MgHg2Te3 in P3m1 | PBEsol | elastic constant C44: 10.80 GPa | Poisson's ratio (Voigt–Reuss–Hill average): 0.355 | polycrystalline longitudinal sound velocity: 2.937 km s⁻¹ | polycrystalline transverse sound velocity: 1.392 km s⁻¹ | Debye characteristic temperature from elastic data: 143.7 K
Pd5SnAs in P4/mmm, tetragonal | PET-MAD-S 1.6 (machine-learned potential) | elastic constant C44: 51.08 GPa | Poisson's ratio (Voigt–Reuss–Hill average): 0.353 | polycrystalline longitudinal sound velocity: 4.324 km s⁻¹ | polycrystalline transverse sound velocity: 2.064 km s⁻¹ | Debye characteristic temperature from elastic data: 272.8 K
Ga7AlAs7Bi in R3m | PET-MAD-S 1.6+D3(BJ) (machine-learned potential) | elastic constant C44: 34.55 GPa | Poisson's ratio (Voigt–Reuss–Hill average): 0.249 | polycrystalline longitudinal sound velocity: 4.514 km s⁻¹ | polycrystalline transverse sound velocity: 2.611 km s⁻¹ | Debye characteristic temperature from elastic data: 301.3 K
ilmenite-type MgGeO3 in R-3 | r2SCAN | elastic constant C44: 94.57 GPa | Poisson's ratio (Voigt–Reuss–Hill average): 0.258 | polycrystalline longitudinal sound velocity: 8.249 km s⁻¹ | polycrystalline transverse sound velocity: 4.712 km s⁻¹ | Debye characteristic temperature from elastic data: 731.2 K; vs experiment: longitudinal speed of sound = 7.97 km/s (ilmenite structure, polycrystal), transverse speed of sound = 4.21 km/s (ilmenite structure, polycrystal)
NiCu3Ag2 in P-3m1 | EAM (force field) | elastic constant C44: 29.56 GPa | Poisson's ratio (Voigt–Reuss–Hill average): 0.377 | polycrystalline longitudinal sound velocity: 4.113 km s⁻¹ | polycrystalline transverse sound velocity: 1.828 km s⁻¹ | Debye characteristic temperature from elastic data: 255.2 K
Al7N3Sb4 in R3, rhombohedral | PET-OMat-S (machine-learned potential) | elastic constant C44: 23.97 GPa | Poisson's ratio (Voigt–Reuss–Hill average): 0.302 | polycrystalline longitudinal sound velocity: 5.387 km s⁻¹ | polycrystalline transverse sound velocity: 2.868 km s⁻¹ | Debye characteristic temperature from elastic data: 357.2 K
Ti3Te2Se in R32, rhombohedral | HSE06 | elastic constant C44: 106.9 GPa | Poisson's ratio (Voigt–Reuss–Hill average): 0.231 | polycrystalline longitudinal sound velocity: 5.484 km s⁻¹ | polycrystalline transverse sound velocity: 3.245 km s⁻¹ | Debye characteristic temperature from elastic data: 398.5 K
Mn6ZnGaSn4 in P6/mmm, hexagonal | MACE-MPA-0 (machine-learned potential) | elastic constant C44: 49.37 GPa | Poisson's ratio (Voigt–Reuss–Hill average): 0.235 | polycrystalline longitudinal sound velocity: 4.221 km s⁻¹ | polycrystalline transverse sound velocity: 2.483 km s⁻¹ | Debye characteristic temperature from elastic data: 311.0 K
PbFCl-type LaSF | PET-OMAD-S (machine-learned potential) | elastic constant C44: 28.51 GPa | Poisson's ratio (Voigt–Reuss–Hill average): 0.314 | polycrystalline longitudinal sound velocity: 4.813 km s⁻¹ | polycrystalline transverse sound velocity: 2.507 km s⁻¹ | Debye characteristic temperature from elastic data: 313.4 K
Cd2AgZn in P4mm, tetragonal | PET-MAD-S 1.6 (machine-learned potential) (remark: doubtful: it relaxed to a cell whose proportions differ from the given one's by over 8%) | elastic constant C44: 6.94 GPa | Poisson's ratio (Voigt–Reuss–Hill average): 0.435 | polycrystalline longitudinal sound velocity: 3.016 km s⁻¹ | polycrystalline transverse sound velocity: 1.024 km s⁻¹ | Debye characteristic temperature from elastic data: 131.4 K
SrAg3Ga in I4mm, tetragonal | PET-OMat-S (machine-learned potential) | elastic constant C44: 14.37 GPa | Poisson's ratio (Voigt–Reuss–Hill average): 0.407 | polycrystalline longitudinal sound velocity: 3.141 km s⁻¹ | polycrystalline transverse sound velocity: 1.243 km s⁻¹ | Debye characteristic temperature from elastic data: 146.6 K
Ca2IrAgC in P4/mmm, tetragonal | PET-OMat-S (machine-learned potential) | elastic constant C44: 21.31 GPa | Poisson's ratio (Voigt–Reuss–Hill average): 0.279 | polycrystalline longitudinal sound velocity: 4.458 km s⁻¹ | polycrystalline transverse sound velocity: 2.468 km s⁻¹ | Debye characteristic temperature from elastic data: 298.9 K